| Crystal | Space group | Method | Theoretical direct band gap [eV] | Theoretical electronic band gap E$_g$ with SOC included [eV] |
|---|---|---|---|---|
| ZnSO4 | I-4 | HSE06 | 7.23 | 6.69 |